{"formula": "CmCl3 (0001)", "sg": "P6_3/m", "case": "10.3 Å film", "xc": "DFT-r2SCAN", "surface energy [J/m²]": 0.41}
{"formula": "cobalt pyrovanadate (010)", "sg": "C2/m", "case": "12.7 Å film", "xc": "SevenNet-0 (machine-learned potential)", "surface energy [J/m²]": 0.49}
{"formula": "MgMnF4", "sg": "C2/c", "case": "(010) surface, 10.8 Å film", "xc": "WC", "remark": "doubtful: it includes the strain energy of another functional's geometry", "surface energy [J/m²]": 0.52}
{"formula": "RuPt", "sg": "P-6m2", "case": "(11-20) surface, 4.1 Å film", "xc": "DFT-r2SCAN", "surface energy [J/m²]": 2.47}